Relaxed structures from a DFT study of the etch step *TiF + HCl(g) → *TiF-Cl + H (on 1 O), where Cl is shared with Ti (HCl splitting its H-Cl bond) on fluorinated anatase TiO2(101), with 5.2 terminal F and 5.2 bridging F per nm²

They can include metastable forms, forms that only their symmetry keeps from distorting, and reference structures, such as a clean host or a free molecule. Many lattices were held, and may come from another functional. Learned potentials proposed many of the starting structures, and made any amorphous part.

A slab (1 Cl, 24 F, 1 H, 84 O and 48 Ti atoms), relaxed in r2SCAN+rVV10 with the first 42 atoms held:
158
Lattice="11.3252 0 0 0 10.2475 0 0 0 30" pbc="T T F"
F 3.767 3.546 6.002
F 7.538 3.544 6.002
F 11.314 3.545 6
F 1.879 8.669 6.002
F 5.65 8.667 6.001
F 9.429 8.669 6.001
F 3.764 1.224 7.089
F 7.542 1.224 7.09
F 11.317 1.224 7.089
F 1.877 6.347 7.089
F 5.652 6.347 7.089
F 9.429 6.348 7.089
Ti 3.766 3.128 7.697
Ti 7.542 3.128 7.697
Ti 11.317 3.127 7.695
Ti 1.878 8.25 7.697
Ti 5.652 8.25 7.697
Ti 9.428 8.251 7.696
O 1.878 3.411 7.979
O 5.653 3.412 7.982
O 9.428 3.411 7.98
O 3.765 8.535 7.982
O 7.541 8.535 7.98
O 11.316 8.536 7.98
O 3.765 4.921 8.495
O 7.541 4.921 8.493
O 11.316 4.92 8.493
O 1.878 10.044 8.495
O 5.653 10.044 8.493
O 9.428 10.045 8.494
Ti 3.766 0.142 8.724
Ti 7.541 0.141 8.724
Ti 11.317 0.142 8.724
Ti 1.879 5.265 8.725
Ti 5.654 5.265 8.725
Ti 9.43 5.266 8.725
O 3.767 1.957 9.402
O 7.542 1.957 9.403
O 11.316 1.958 9.403
O 1.879 7.081 9.402
O 5.655 7.081 9.403
O 9.43 7.081 9.403
O 1.882 4.924 10.564
O 5.654 4.924 10.575
O 9.426 4.925 10.565
O 3.768 10.049 10.569
O 7.538 10.048 10.567
O 11.316 10.049 10.566
Ti 3.773 1.673 11.265
Ti 7.534 1.673 11.265
Ti 11.316 1.677 11.263
Ti 1.88 6.804 11.265
Ti 5.652 6.793 11.271
Ti 9.424 6.805 11.263
O 1.882 2.019 11.467
O 5.654 2.02 11.47
O 9.425 2.02 11.467
O 3.767 7.143 11.472
O 7.538 7.142 11.467
O 11.316 7.142 11.471
O 3.772 3.509 12.028
O 7.535 3.507 12.031
O 11.317 3.51 12.02
O 1.88 8.635 12.024
O 5.652 8.63 12.029
O 9.426 8.633 12.023
Ti 1.883 3.851 12.21
Ti 5.655 3.866 12.236
Ti 9.426 3.852 12.209
Ti 3.767 8.981 12.229
Ti 7.535 8.979 12.225
Ti 11.315 8.977 12.218
O 3.778 0.589 12.913
O 7.529 0.583 12.907
O 11.315 0.591 12.901
O 1.886 5.712 12.898
O 5.651 5.702 12.928
O 9.411 5.716 12.899
O 5.65 3.548 14.126
O 1.892 3.55 14.081
O 9.425 3.556 14.079
O 3.766 8.678 14.1
O 7.538 8.671 14.097
O 11.316 8.681 14.091
Ti 3.779 0.289 14.786
Ti 7.532 0.283 14.781
Ti 11.316 0.291 14.769
Ti 1.873 5.427 14.764
Ti 5.645 5.385 14.818
Ti 9.422 5.427 14.761
O 11.311 5.8 14.93
O 5.654 0.633 15.003
O 9.426 0.643 14.958
O 1.883 0.656 14.955
O 7.535 5.745 15.002
O 3.76 5.752 14.993
O 7.536 2.13 15.51
O 5.647 7.246 15.515
O 3.782 2.119 15.586
O 11.313 2.115 15.564
O 1.883 7.243 15.571
O 9.412 7.243 15.571
Ti 1.884 2.468 15.72
Ti 9.426 2.464 15.715
Ti 5.669 2.487 15.782
Ti 3.773 7.587 15.759
Ti 7.526 7.589 15.756
Ti 11.312 7.594 15.751
O 9.491 4.347 16.387
O 1.811 4.352 16.384
O 3.734 9.465 16.425
O 7.546 9.466 16.427
O 11.308 9.485 16.411
O 5.629 4.324 16.494
O 1.915 2.234 17.604
O 9.321 2.219 17.595
O 3.864 7.317 17.631
O 7.413 7.308 17.628
O 11.306 7.344 17.606
O 5.78 2.189 17.682
Ti 9.415 4.042 18.208
Ti 1.865 4.057 18.215
O 3.745 4.614 18.295
Ti 3.777 9.214 18.275
Ti 7.478 9.226 18.284
Ti 11.294 9.201 18.251
Ti 5.611 3.903 18.37
O 11.317 4.449 18.423
O 7.529 4.525 18.354
O 1.842 9.51 18.506
O 5.63 9.546 18.526
O 9.416 9.53 18.5
O 3.723 0.698 19.037
O 11.297 0.803 18.978
O 1.828 5.937 19.05
O 9.445 5.922 18.988
O 7.521 0.701 19.087
Ti 1.854 1.063 19.309
Ti 9.402 1.063 19.322
Ti 3.617 6.243 19.289
Ti 7.661 6.231 19.261
Ti 11.297 6.208 19.322
Ti 5.606 1.131 19.54
O 5.642 5.768 19.517
F 4.501 2.825 19.642
F 9.633 2.992 19.845
F 1.813 3.006 19.867
F 3.706 8.116 19.919
F 7.561 8.12 19.901
F 11.279 8.096 19.909
H 5.653 5.561 20.472
Cl 6.822 2.923 20.607
F 1.83 0.692 21.011
F 9.452 0.68 21.021
F 11.258 5.745 21.003
F 3.624 5.759 21
F 7.704 5.843 20.993
F 5.45 0.329 21.077
